crystal & case & functional & remark & result \\
\hline
amorphous Al2O3 with 7.2 OH per nm² & reaction O-H* + WCl5 → O-WCl4* + HCl, 1.11 nm² cell & r²SCAN+rVV10 & one patch of a glass that a learned potential made; the slab has a lower form & q_Bader of the reacting O atom at the transition state -1.23 e; q_Bader of the reacting H atom at the transition state 0.52 e; q_Bader of the reacting W atom at the transition state 2.40 e; q_Bader of the reacting Cl atom at the transition state -0.52 e \\
dried a-SiO2 with strained, exposed Si sites and 1.4 free OH/nm² & reaction AsH3 → AsH2* + H* (opening one of the surface's Si-O bonds), A = 1.45 nm² per cell & r²SCAN+rVV10 & one patch of a glass that a learned potential made; the slab has a lower form & q_Bader of the reacting O atom at the transition state -1.55 e; q_Bader of the reacting Si atom at the transition state 3.26 e; q_Bader of the reacting As atom at the transition state 1.05 e; q_Bader of the reacting H atom at the transition state -0.59 e \\
amorphous HfO2 with 6.7 OH/nm² & reaction O-H* + HfI4 → O-HfI3* + HI at a full inhibitor layer of ethanol (bound by EtOH + OH* → C2H5O* + H2O; 5.9 per nm²), less one molecule per cell,, A = 1.19 nm² per cell & r²SCAN+rVV10 & an unconfirmed saddle; one patch of a glass that a learned potential made & q_Bader of the reacting O atom at the transition state -1.24 e; q_Bader of the reacting H atom at the transition state 0.11 e; q_Bader of the reacting Hf atom at the transition state 2.19 e; q_Bader of the reacting I atom at the transition state -0.09 e \\
Cu2O(100) surface bearing 5.6 bridging OH groups per nm², representing the native oxide of copper & reaction O-H* + MoCl5 → O-MoCl4* + HCl at a full inhibitor layer of aniline (bound by aniline + OH* → C6H6N* + H2O; 4.2 per nm²), less one molecule per cell,, A = 1.43 nm² per cell & r²SCAN+rVV10 & an unconfirmed saddle & q_Bader of the reacting O atom at the transition state -1.13 e; q_Bader of the reacting H atom at the transition state 0.37 e; q_Bader of the reacting Mo atom at the transition state 1.93 e; q_Bader of the reacting Cl atom at the transition state -0.38 e \\